the intermetallic Sr2MgIn2(100) surface (P4/mbm) (film thickness 7.9 Å) was studied in HSE06 hybrid DFT, where its electron work function equals 2.61 eV. The (100) surface of cesium cobalt sulfide (CsCo2S2) (I4/mmm) (film thickness 5.6 Å) was studied in TM, where its electron work function equals 3.39 eV. the intermetallic RuNi2Cu2(10-11) surface (R-3m) (film thickness 8.8 Å) was studied in DFT-LDA, where its electron work function equals 5.04 eV. Within DFT (PBEsol), a (010) film of OsTe2 (about 13 Å thick, with S for the outermost Te) is found to have an electron work function of 4.76 eV.